Computed values

Ca-Pt-Al compound CaPtAl2 (R3m, rhombohedral) | r2SCAN meta-GGA | DOS at E_F with SOC 0.39 per eV per atom | cohesive energy including spin-orbit coupling 4.45 eV per atom
Sc-Au-Ga compound ScAuGa2 (P4/mmm, tetragonal) | r2SCAN meta-GGA | DOS at E_F with SOC 0.37 per eV per atom